We ran PBEsol+DMFT on TiW [Fd-3m] and found that its largest lasting moment of a d shell in the paramagnet is 0.265 μB, its largest instantaneous moment of a d shell is 1.633 μB and its mass enhancement of the quasiparticles is 1.169.